First-principles data

Within r2SCAN+rVV10, one Sn atom on free-standing monolayer 1T-TiS2 with one S vacancy in the upper face (where it lands from above, in a periodic sheet of 47 atoms) is found to have a work function (on the atom's side) of 5.39 eV. As on O's site in HfZrO4 (P21) (an ordered alloy, on the 2a site with 2 Zr + 1 Hf + 1 O neighbours at a mean 2.21 Å, in the growth that favours it most, with chemical potentials relative to the elements of 0 eV for As and -4.18 eV for O) was studied in r2SCAN with HSE06 band edges (remark: an unsure finite-size correction; not checked against measurements), where its formation energy with Fermi level at valence band top (charge +7) equals -10.96 eV, its formation energy with Fermi level at valence band top (charge +6) equals -8.49 eV, its formation energy with Fermi level at valence band top (charge +5) equals -7.42 eV and its formation energy with Fermi level at valence band top (charge +4) equals -4.69 eV. a single H2 molecule in an interstitial position in amorphous 1:2 Ga-Zn oxide (averaged over void-adjacent sites) was studied in HISS + transition-state theory with r2SCAN prefactors (remark: a learned potential made the glass; not checked against measurements), where its log10 of the lowest-barrier hop's rate per second (charge 0, H2 moves to another place, at 100 °C) equals 0.3, its log10 of the lowest-barrier hop's rate per second (charge 0, H2 moves to another place, at 250 °C) equals 3.7 and its log10 of the lowest-barrier hop's rate per second (charge 0, H2 moves to another place, at 400 °C) equals 5.5. Co on Al's site in ScAl7N8 (Cm) (an ordered alloy, on the 2a site with 4 N neighbours at a mean 1.91 Å) was studied in DD-RSH-CAM, where its distance from the Co atom to its nearest neighbour, N (charge +4) equals 1.82 Å, its displacement of the Co atom from the lattice site (charge +4) equals 0.81 Å, its distance from the Co atom to its nearest neighbour, N (charge +1) equals 1.89 Å, its displacement of the Co atom from the lattice site (charge +1) equals 0.51 Å, its distance from the Co atom to its nearest neighbour, N (charge 0) equals 1.92 Å and its displacement of the Co atom from the lattice site (charge 0) equals 0.02 Å. Within r2SCAN+rVV10, tetragonal (P42/nmc) Hf0.5Zr0.5O2 with Er on 12.5% of the cation sites and compensating vacancies on 3.12% of the O sites (stress-free, one quasi-random Hf14Zr14Er4O62 cell) (remark: not checked against measurements) is found to have a Hill bulk modulus of 202 GPa and a Hill shear modulus of 58 GPa. Within ωB97M-V/SMD//B3LYP-D4 with no outer waters, the solution-phase equilibrium HPO4²⁻ + [Cd(H2O)7]²⁺ ⇌ [Cd(HPO4)(H2O)5]⁰ + 2 H2O (solvent: water) (ligand, in any protonation state: phosphate) (remark: this method missed its lab check; the method's mean absolute error on like measurements is 8.1 log units) is found to have a log10 of the binding constant at 25 °C of 10.5 and a standard Gibbs energy of reaction at 25 °C of -60.0 kJ/mol. An O atom (in C8H10O2Ru; bonded to C; one of 2 alike) of the adsorbed product of the step Ru(dmbd)(CO)3 → Ru(dmbd)(CO)2* + CO* (dmbd = 2,3-dimethylbutadiene) on bare Rh(111) (coverage 1.01 per nm²) was studied in PBEsol ΔSCF on r2SCAN+rVV10 geometries (remark: its lab check passed, but had no case like this; the product may have lower forms), where its core-level O 1s binding energy (from the Fermi level, calibrated to one measured line) equals 530.99 eV. A surface Al atom (bonded to 6 Ru and 4 Al, and to Ru of the adsorbate; level with the adsorbate-free surface's top heavy atom; one of 2 alike) beside reacted (benzene)(1,3-cyclohexadiene)ruthenium (split into C12H13Ru (on Al and Ru) and H (on Ru)) on bare (110) face of RuAl (adsorption density 1.00 nm⁻²) was studied in r2SCAN ΔSCF on r2SCAN+rVV10 geometries (remark: its lab check passed, but had no case like this; its calibration, in a metal, may not carry over; other products may be lower), where its core-level Al 2p3/2 binding energy (from the Fermi level, calibrated to one measured line) equals 71.90 eV. A freestanding 2.9 nm (110) film of molybdenum (Im-3m) (13-atomic-layer-thick film) was studied in RPBE on rescaled r2SCAN geometries (remark: not checked against measurements), where its excess energy over the bulk crystal (0 K) equals 0.182 eV/atom and its excess energy per nominal surface area (0 K) equals 2.66 J/m². An O atom (bonded to 1 In and 3 Zn; 3.53 Å from the defect) at an O vacancy (charge +2; the missing O was bonded to 2 In, 1 Ga and 1 Zn; nearest metals In at 2.0 Å, Zn at 2.1 Å, Ga at 2.3 Å, In at 2.8 Å and In at 2.8 Å) in amorphous InGaZnO4 (cooled at 3 K/ps) was studied in r²SCAN (remark: such values missed their lab check; a learned potential made the glass; includes a lasting rearrangement of the glass), where its quadrupole coupling C_Q of ¹⁷O equals -2.74 MHz and its field-gradient asymmetry η equals 0.42. the reaction H2O2* → 2 OH* on Ir(111) was studied in harmonic transition-state theory on rev-vdW-DF2 (remark: this method missed its lab check on barriers), where its log10 of the forward rate constant in s⁻¹ (200 °C) equals 12.1, its log10 of the forward rate constant in s⁻¹ (300 °C) equals 12.3, its log10 of the forward rate constant in s⁻¹ (400 °C) equals 12.4, its log10 of the backward rate constant in s⁻¹ (300 °C, per site at unit coverages) equals -7.3 and its log10 of the reaction probability per collision from the gas (300 °C) equals 0.0. Within r2SCAN + defect scattering theory, substitutional manganese on the aluminum site (Mn_Al) in scandium trialuminide (Pm-3m) (remark: not checked against measurements; the functionals differ widely) is found to have a residual resistivity in the dilute limit of 10.4 μΩ cm per at.%. Within ωB97M-V//ωB97X-D3(BJ), the gas-phase ligand exchange NbF5 + SiCl4 → NbClF4 + SiCl3F is found to have a Eckart tunneling factor at the highest transition state (100 °C) of 1, a Eckart tunneling factor at the highest transition state (200 °C) of 1, a Eckart tunneling factor at the highest transition state (300 °C) of 1 and a Eckart tunneling factor at the highest transition state (400 °C) of 1. Te on O's site in monoclinic HfO2 (P21/c) (on the O site with 3 Hf neighbours at a mean 2.08 Å, net spin 0 μB at charge 0 and 1 μB at charge -1) was studied in HISS (remark: this method missed its lab check), where its transition level above valence band (0/-1) equals 6.13 eV and its transition level below conduction band (0/-1) equals 0.45 eV. CH2NCH(ads) → CH2NC(ads) + H(ads) on Ni-terminated δ-Ni2Si(100) (axes b < a < c) was studied in RPBE//rev-vdW-DF2, where its activation barrier from the adsorbed reactant equals 1.10 eV. Within LDA, Ga-doped rutile TiO2 with 2 Ga replacing Ti and 1 O vacancy per 8 formula units (lowest-energy config. found, (001) film, 0% biaxial strain, SG Cm, ideal rutile axes a ≤ b, single-domain, 0 K, const. strain) (remark: the same calculation in r2SCAN+rVV10 missed its lab check; functionals disagree on whether it's polar; r2SCAN+rVV10 missed a lab check of how strain shifts anatase's soft mode; undoped rutile TiO2 comes out much too soft) is found to have a polarization induced by 1 MV/cm (normal to the film, in the softer sense) of 4.60 μC/cm² and an energy density stored at 1 MV/cm (normal to the film, in the softer sense) of 2.29 J/cm³. Within PBEsol on HSE06 geometries, a pair made of hydrogen in an interstitial position and a carbon vacancy (H_i–V_C) in carbon (Fd-3m) (charge state -1, S = 1, approximately C_3v symmetry) is found to have a net spin on all the C atoms of 1.90 electrons and a net spin on all the H atoms of 0.10 electrons. A pair made of hydrogen in an interstitial position and substitutional germanium on the silicon site (H_i–Ge_Si) in 4H-silicon carbide (4H polytype, charge 0, spin 1/2, on the quasi-cubic site of Si, about Cs symmetry, nucleus: Ge with 4 C at 1.95 to 1.96 Å, part of the defect, 2.5 Å from the atom with the most spin) was studied in r2SCAN on HSE06 geometries (remark: this charge is never the stable one), where its quadrupole coupling eQVzz/h of ⁷³Ge equals -2.13 MHz and its net spin on the atom (in its Voronoi cell) equals 0.003 electrons. CH2NH2* dissociation to CH2* + NH2* on Mo3Si(110)-Si was studied in r2SCAN+rVV10//rev-vdW-DF2 (remark: the same calculation in rev-vdW-DF2 missed its lab check), where its activation barrier from the adsorbed reactant equals 1.32 eV. the NH2⁻ + ZnCl fragmentation channel of gas-phase ZnCl(NH2)⁻ was studied in ωB97M-V//ωB97X-D3(BJ) (remark: not checked against measurements), where its dissociation energy at 0 K equals 3.24 eV. Within rev-vdW-DF2, CH3F(a) → CH3(a) + F(a) on the Al-terminated (001) face of θ-CuAl2 (remark: a structure isn't fully relaxed) is found to have a C-F distance in the transition state (breaking bond) of 1.87 Å, a magnitude of the transition state's imaginary frequency (rigid slab) of 336 cm-1, a net Bader charge on the adsorbate in the transition state of -0.52 e and a zero-point correction to the forward barrier of -0.10 eV. Within HSE06 ΔSCF on r2SCAN+rVV10 geometries, a Cl atom (bonded to Si of the surface) of reacted MoOCl4 (split into Cl3MoO (on O) and Cl (on Si)) on F/a-SiO2 at 4.1 F atoms nm⁻² (adsorption density 0.69 nm⁻²) (remark: not checked against measurements; one small patch, and a learned potential made the glass; the surface is metastable, as it has a lower form; other products may be lower) is found to have a core-level Cl 2p3/2 binding-energy shift (relative to Cl bonded to Mo in gaseous MoOCl4) of 0.23 eV. Within r2SCAN+rVV10, a surface Ti atom (bonded to 8 Si, and to O of the adsorbate; level with the adsorbate-free surface's top heavy atom; one of 2 alike) beside intact adsorbed acetylacetone (enol) on pristine (001) facet of C54-type TiSi2 (adsorption density 0.64 nm⁻²) (remark: the thin slab distorts; the surface is metastable, as it has a lower form) is found to have a shortest bond length Ti-Si of 2.59 Å, a longest bond length Ti-Si of 2.87 Å and a bond length Ti-O (to the adsorbate) of 2.15 Å. gaseous SnH3(NMe2) (name: (dimethylamido)trihydridotin) was studied in ωB97M-V//ωB97X-D3(BJ), where its N 2p share of the orbital emptied by vertical ionization equals 71 %, its H 1s share of the orbital emptied by vertical ionization equals 22 % and its root-mean-square radius of the orbital emptied by vertical ionization equals 1.6 Å.